## tetragonal AgNi5 [P4/mmm], using the Ni5Cu cell parameters
r2SCAN meta-GGA results
lowest Γ-point phonon frequency excluding acoustic modes (imaginary reported as negative): 100.2 cm^-1

## monoclinic NbLuS4 [P2/c]
PET-MAD-S 1.6 (machine-learned potential) results
lowest Γ-point phonon frequency excluding acoustic modes (imaginary reported as negative): 64.58 cm^-1

## MgSnZn2O4 [Pmm2]
vdW-DF2 results
lowest Γ-point phonon frequency excluding acoustic modes (imaginary reported as negative): 99.00 cm^-1

## trigonal Ga2Zn2LaSr [P-3m1]
GGA-PBEsol results
lowest Γ-point phonon frequency excluding acoustic modes (imaginary reported as negative): 74.75 cm^-1
phonon-limited basal-plane resistivity at 300 K: 43.04 μΩ cm
ρ_ph(300 K) along c: 74.73 μΩ cm
EPC constant λ: 0.558
300 K electron mean free path: 5.462 nm

## tetragonal RuIrCaGe2 [I-4m2]
HSE06 hybrid DFT results
lowest Γ-point phonon frequency excluding acoustic modes (imaginary reported as negative): 133.8 cm^-1

## hexagonal SrBa3 [P-6m2]
HISS results
lowest Γ-point phonon frequency excluding acoustic modes (imaginary reported as negative): 18.71 cm^-1

## cubic WVNbTi [F-43m], -0.75% (001) biaxial strain
r2SCAN meta-GGA results
lowest Γ-point phonon frequency excluding acoustic modes (imaginary reported as negative): 161.0 cm^-1

## trigonal Hg2Zn2Se3Te [P3m1]
Stillinger-Weber (force field) results
lowest Γ-point phonon frequency excluding acoustic modes (imaginary reported as negative): 33.45 cm^-1

## orthorhombic Cu5Os [Cmmm]
MACE-MPA-0 (machine-learned potential) results
lowest Γ-point phonon frequency excluding acoustic modes (imaginary reported as negative): 120.2 cm^-1

## trigonal Cd3Se2Te [P3m1]
GGA-PBEsol results
lowest Γ-point phonon frequency excluding acoustic modes (imaginary reported as negative): 28.00 cm^-1
direction-averaged lattice contribution to the thermal conductivity at 300 K: 4.798 W m-1 K-1
phonon thermal conductivity κ_ph in the plane normal to c at 300 K: 4.839 W m-1 K-1
κ_ph ∥ c at 300 K: 4.717 W m-1 K-1
average lattice thermal conductivity of the isotopically pure crystal at 300 K: 4.868 W m-1 K-1

## cubic LiRbSeO4 [F-43m]
GGA-PBEsol results
lowest Γ-point phonon frequency excluding acoustic modes (imaginary reported as negative): -110.4 cm^-1
mean electronic dielectric constant ε_∞: 2.303
directionally averaged long-wavelength refractive index: 1.518
Δn (n_e − n_o): 0.000

## As2O3 [P-421c]
r2SCAN meta-GGA results
lowest Γ-point phonon frequency excluding acoustic modes (imaginary reported as negative): 10.31 cm^-1
mean electronic dielectric constant ε_∞: 3.465
directionally averaged long-wavelength refractive index: 1.861
Δn (n_e − n_o): 0.260
experiment: As2O3 (claudetite, P21/c): size of the birefringence = 0.14 (greatest minus least index); As2O3 (phase not stated): refractive index = 1.93 (at 589 nm, 6-coordinate polymorph)